First-principles data

We ran PBEsol on rhombohedral Ga4NP2As [#160] (at a pressure of 6 GPa) and found that its density of states within about 0.2 eV of the Fermi level is 0.058 states/eV per atom.